{"compound": "AuGa", "system": "thin film exposing the (001) face, about 10 Å thick, with Sn for the outermost Ga", "method": "DFT-PBE", "remark": "doubtful", "density of states within about 0.2 eV of the Fermi energy [states/eV per atom]": 0.352}
{"compound": "InSn", "space_group": "C2/m, #12", "system": "(010) surface, 8.2 Å film", "method": "optB88-vdW", "remark": "doubtful: the k-mesh, or the interpolation on it, may be too coarse", "density of states within about 0.2 eV of the Fermi energy [states/eV per atom]": 0.581}
{"compound": "Cu3Sn", "space_group": "Pmmn, #59", "system": "(100) surface, 4.3 Å film", "method": "DFT (r2SCAN)", "density of states within about 0.2 eV of the Fermi energy [states/eV per atom]": 0.516}
{"compound": "Ru2Ni", "space_group": "P-3m1, #164", "system": "(11-20) surface, 3.9 Å film", "method": "DFT-PBEsol", "density of states within about 0.2 eV of the Fermi energy [states/eV per atom]": 1.357}
{"compound": "LiTiO2", "system": "thin film exposing the (001) face, about 8 Å thick, with In for the outermost Ti", "method": "DFT-PBEsol", "density of states within about 0.2 eV of the Fermi energy [states/eV per atom]": 0.226}
{"compound": "HfTiN", "space_group": "Cmmm, #65", "system": "(010) surface, 11.3 Å film", "method": "DFT-PBEsol", "density of states within about 0.2 eV of the Fermi energy [states/eV per atom]": 0.830}
{"compound": "VNbCN", "space_group": "P3m1, #156", "system": "(11-20) surface, 4.4 Å film", "method": "DFT-PBE", "density of states within about 0.2 eV of the Fermi energy [states/eV per atom]": 0.816}
{"compound": "FeCo2Ni2", "system": "thin film exposing the (100) face, about 11 Å thick (on the ordered crystal's own axes)", "method": "DFT (r2SCAN)", "density of states within about 0.2 eV of the Fermi energy [states/eV per atom]": 0.930, "spin polarization around the Fermi energy [%]": -69.75, "max. atomic spin moment m_s [μB]": 2.943}
{"compound": "Ni2SbAs", "space_group": "P-6m2", "method": "DFT-PBEsol", "density of states within about 0.2 eV of the Fermi energy [states/eV per atom]": 0.517, "mean magnitude of the group velocity on the Fermi surface [10⁵ m/s]": 5.842}
{"compound": "CrB-type YGe", "method": "PW91", "density of states within about 0.2 eV of the Fermi energy [states/eV per atom]": 0.516, "mean magnitude of the group velocity on the Fermi surface [10⁵ m/s]": 4.458}
{"compound": "YPtGa", "space_group": "P-62m, #189", "system": "(10-10) surface, 18.9 Å film", "method": "DFT-PBEsol", "density of states within about 0.2 eV of the Fermi energy [states/eV per atom]": 0.700}
{"compound": "Pt2GeSi", "system": "(100) film, about 7 Å thick ({110} on the underlying tetragonal axes)", "method": "PBEsol+SOC", "density of states within about 0.2 eV of the Fermi energy [states/eV per atom]": 0.274}